First-principles data

DD-RSH-CAM run on ordered Ge0.25Si0.75 (space group P-4m2, no. 115), K_Si center, ordered alloy, Wyckoff position 2g with 2 Si and 2 Ge neighbors at an average distance of 2.38 Å finished: d_min(K–Si), q = +1 = 2.94 Å, displacement of K from the lattice site in charge state +1 = 1.06 Å, d_min(K–Si), q = 0 = 3.00 Å, displacement of K from the lattice site in charge state 0 = 1.14 Å, d_min(K–Ge), q = -2 = 3.09 Å, displacement of K from the lattice site in charge state -2 = 1.12 Å
rev-vdW-DF2//r2SCAN+rVV10 run on initially unpassivated silver (111) surface with chlorine adsorbed to an areal density of 20.8 atoms/nm², lateral cell area of 0.86 nm² (remark: a rebuilt layer, which a real surface needn't reach; r2SCAN+rVV10 missed its lab check on level shifts) finished: vacuum level relative to the Fermi level = 5.92 eV, change in work function from the unmodified surface = 1.18 eV
ωB97X-D3(BJ) run on gaseous Ir(NH2)3, name: triamidoiridium finished: Ir partial atomic charge (Hirshfeld) = 0.16 e, stockholder (Hirshfeld) charge on each amido group = -0.05 e
RPBE ΔSCF on r2SCAN+rVV10 geometries run on Ir(111), with a quarter layer of O in fcc hollows (2×2), surface O atom (bonded to Ir, and to C of the adsorbate; 0.9 Å above the adsorbate-free surface's top heavy atom) beside reacted HCHO (split into CHO (on Ir and O) and H (on Ir)), coverage 0.98 per nm² (remark: other products may be lower) finished: O 1s core-level binding energy relative to EF (calibrated against one experimental peak) = 531.38 eV
rev-vdW-DF2 run on sublimation 1/2 Ga2(dmae)2(Me)4(s) → GaC6H16NO(g), molecular crystal, space group Pna21, hypothetical packing copied from the In analogue (remark: this method missed its lab check on differences between like compounds; this functional's sublimation energies depend on the pseudopotentials) finished: ΔE_sub (static, no vibrations) = 104.5 kJ mol⁻¹, solid-to-gas enthalpy change at 298 K = 99.6 kJ mol⁻¹
transition-state theory on ωB97M(2)//PBE0-D3(BJ) with Lindemann falloff run on gas-phase reaction AlH2Cl → AlCl + H2 (remark: the same calculation in ωB97M-V missed its lab check on main-group rates; the program warned about an electronic state) finished: log10 of the rate coefficient in s⁻¹ at 300 °C with N2 as bath gas at 100 Pa = -18.6
CCSD(T)//ωB97X-D3(BJ) run on Zn(C2H5)2 + HCl → Zn(C2H5)Cl + C2H6 (gas-phase protonolysis) finished: enthalpy of reaction at 298 K = -165.8 kJ mol⁻¹
RPBE run on Si_2O≡Si dangling bond near the interface in Si(001)/SiO2/HfO2, 0.5 Å into the Si from interface 4, the lower (001) face of Si against SiO2, total charge 0, reaction: Si-H + H′2 → Si-H′ + HH′ (remark: one path at one site in one model; the reactants have a lower arrangement; the same calculation in HSE06 missed its lab check) finished: Ea (forward) = 1.55 eV, reaction energy = -0.72 eV
r2SCAN+rVV10 run on bare TiN(100), reaction [C5H7O2]* + Mo(MeCp)(CO)2(NO) → [C5H7O2]Mo(MeCp)(CO)(NO)* + CO (Mo(MeCp)(CO)2(NO) = dicarbonyl(methylcyclopentadienyl)(nitrosyl)molybdenum) at a full inhibitor layer of acetylacetone (enol) (bound by Hacac → C5H7O2* + ½ H2; 3.4 per nm²), less one molecule per cell,, 1.78 nm² cell (remark: an unconfirmed saddle) finished: Mo–O distance between the reacting atoms in the transition state = 2.41 Å, Mo–C distance between the reacting atoms in the transition state = 2.57 Å
HSE06 run on 3C-SiC (space group F-43m), Au on Si's site (remark: a charge may not be stable) finished: highest stable charge q = 2 e, lowest stable charge state = -2 e
RPBE run on Ni diffusion along the Σ7 (321)[-111] symmetric tilt grain boundary in bcc W (remark: the same calculation in r2SCAN missed its lab check) finished: excess energy of Ni on a substitutional site over the most favorable Ni configuration there = 0.00 eV, E(Ni interstitial or interstitialcy) − E(most stable Ni state there) = 0.37 eV
r2SCAN-D4//ωB97X-D3(BJ) run on ligand redistribution TaCl5(g) + Al(C2H5)3(g) → Ta(C2H5)Cl4(g) + Al(C2H5)2Cl(g) (remark: not checked against measurements) finished: TS enthalpy at 298 K relative to separated reactants (singlet pathway, step 2 of 2) = -59.4 kJ mol⁻¹
RPBE run on Mn in fcc Rh (at the Σ5 (001) twist GB), 1.38 solute atoms/nm² (remark: the same calculation in r2SCAN missed its lab check; the functionals disagree on the sign) finished: solute segregation energy from its most stable site in bulk Rh to the most favourable segregation site (negative for exothermic segregation) = -0.08 eV
ωB97M-V/SMD//B3LYP-D4 run on intermediate in the aqueous oxidation of the Si-Si bond of SiH-Si across the dimer of a nine-atom cage cut from Si(100) and capped with H (a cluster model of silicon) by HO2⁻, 3 further explicit waters, etchant at 1 mol/L, multistep oxidation; at this point: with the bond whole finished: Wiberg bond order (WBO) of the silicon–silicon bond to the leaving group = 0.89, intrinsic atomic orbital partial charge on the central silicon atom = 0.00 e, IAO atomic charge on the departing Si atom = 0.41 e
HSE06 run on NbCoSi (space group Pnma), r2SCAN structure, axes b < a < c finished: specific Sharvin conductance, (111) plane = 0.177 ×10¹⁵ S/m²
PBE0-D3(BJ)//ωB97X-D3(BJ) run on electron-impact fragmentation of SnHI3 gas into the cation SnHI2⁺ and the atomic anion I⁻ (remark: not checked against measurements) finished: thermochemical threshold Eth(0 K) = 7.11 eV
PBEsol + Boltzmann transport with electron-phonon scattering run on CsCl-type TiBe (remark: the same calculation in r2SCAN missed its lab check) finished: phonon contribution to the electrical resistivity at 295 K = 23.4 μΩ·cm, phonon-limited electron mean free path at 295 K, calculated as ρλ divided by the phonon-limited resistivity = 14.3 nm
RPBE on r2SCAN geometries run on Ni3Ga (space group Pm-3m, no. 221), (001) antiphase boundary, 1/2[110] translation across the fault plane (remark: the same calculation in r2SCAN missed its lab check) finished: fault energy per unit area = -26.1 mJ/m²
binary-encounter-Bethe (BEB) theory on Hartree-Fock orbitals with an ωB97M-V threshold run on gaseous Ti(OiPr)4, name: tetraisopropoxotitanium (TTIP) (remark: not checked against measurements; Hartree-Fock's electronic state may differ from DFT's) finished: total electron ionization (EI) cross-section maximum = 39.6 Å², peak position of the electron-impact ionization cross section = 82 eV
ωB97M-V/SMD//B3LYP-D4 run on second transition state for Ge–Si bond cleavage in Ge(SiH3)(OH)2-SiH3 (SiGe cluster model) by H3PO4 in aqueous solution, 3 further explicit waters, etchant at 1 mol/L, direct path with no adduct; at this point: 2 H transfers finished: intrinsic atomic orbital partial charge on the central germanium atom = 1.32 e, IAO atomic charge on the departing Si atom = -0.07 e
scalar-relativistic r2SCAN run on F–Cs pair (neutral atoms, isolated), energetically most favorable electronic state identified finished: HOMO eigenvalue at an interatomic distance of 1.8 Å = -5.29 eV, HOMO eigenvalue at an interatomic distance of 2 Å = -5.59 eV
r2SCAN+rVV10 run on wurtzite AlN with Ca on 12.5% of the cation sites and Sn on 12.5% of the cation sites, stress-free, one quasi-random Al36Ca6Sn6N48 cell finished: open-circuit LA velocity along c, vL^D = 8.99 km s⁻¹
ωB97X-D3(BJ) run on gaseous GeF4(OH2), name: aquatetrafluorogermanium finished: shortest center-to-ligand Ge-F distance = 1.704 Å, largest Ge–F separation between centre and ligand = 1.719 Å, Ge–O distance = 2.249 Å, minimum bond angle θ(F–Ge–F) = 100 degrees, maximum F–Ge–F valence angle = 117 degrees, minimum bond angle θ(F–Ge–O) = 79 degrees
PBEsol run on wurtzite AlN with Ca on 4.17% of the cation sites and O on 4.17% of the anion sites, stress-free, one quasi-random Al46Ca2N46O2 cell, lowest unconstrained path found for polarization reversal in 48 formula units (remark: not checked against measurements) finished: transition-state energy for polarization switching, relative to the initial polar state = 81.3 meV per formula unit
B3LYP-D4/C-PCM with no outer waters run on aqueous-phase [Ga(C6H6O7)(H2O)4]+, octahedral, singlet, ligand bound by 1 alcohol O and 1 carboxyl O, protonated at carboxyl O ×2; ligand, in any protonation state: citrate finished: highest normal-mode frequency (harmonic) = 3799 1/cm
r2SCAN+rVV10 run on polar orthorhombic HfO2 (space group Pca2₁), -3% biaxial strain relative to the polar phase's (101) plane, lowest-energy orientation for this phase finished: volume per cation = 31.99 Å³, in-plane film stress, averaged over the two in-plane directions (tensile > 0) = -13.6 GPa
r2SCAN+rVV10 run on polar Pca2_1 Hf0.5Zr0.5O2(001) slab between the Ti faces of two TiN(111) electrodes shorted together, 8 cation planes thick, ordered alloy, rock-salt TiN strained to fit the film, abrupt single-domain model, polarization counted from cubic fluorite, with 1/2 O removed for each outermost cation at its top interface, polarized away from the top interface (remark: not checked against measurements; the film became distorted at an interface; the reference film became distorted at an interface) finished: top-interface CBO shift from the stoichiometric-interface value = 0.19 eV
r2SCAN+rVV10 run on CF adsorbed on a β-Si3N4(0001) surface terminated with 6.0 NH2 nm⁻² and 6.0 NH nm⁻², 0.67 intact molecules per nm² (remark: not checked against measurements; at best metastable, as a reacted form is lower in r2SCAN+rVV10) finished: adsorption energy (negative if bound) = -1.28 eV
r2SCAN run on Cu (space group Fm-3m, no. 225), Fe_Cu center finished: partial charge on iron from Bader analysis = 0.47 e, local magnetic moment on Fe = 2.92 μ_B, relaxation volume = 1.4 Å³, d_min(Fe-Cu) = 2.54 Å
HISS run on fluorine substituting for oxygen in amorphous indium zinc oxide with In:Zn = 1:5, site-averaged, EF at the CBM, relative to ½F2 and ½O2 (remark: a learned potential made the glass; not checked against measurements; some of its traps are shallow in r2SCAN, and may ionise in a larger cell) finished: defect formation energy E^f[X^q] for q = -1 = 0.55 eV
r2SCAN run on added Cu atom in hydrogenated amorphous silicon carbide with 42% H (SiC:H), in charge state 0, mean value across supercells (remark: the glass is a bond-switching model) finished: total magnetic moment at the transition state of migration = 1 μ_B, nearest-neighbor distance of Cu at the transition state of migration = 1.84 Å, network deformation energy of the glass in the activated state of the diffusion hop = 1.42 eV
r2SCAN run on Ca-substituted polar orthorhombic ZrO2 with Ca on 3.12% of cation sites and 1.56% of the O sites vacant to compensate it, (111)-oriented film at -2% biaxial strain, single Zr31CaO63 special quasirandom structure (remark: not checked against measurements) finished: average low-frequency dielectric constant at constant strain = 25.1, static relative permittivity εr along the film normal at constant strain = 26.9, ε∞ (mean) = 4.97, εa at fixed strain (static, long axis) = 20.8, strain-clamped static dielectric constant εbb = 25.5, εc at fixed strain (static, polar axis) = 28.8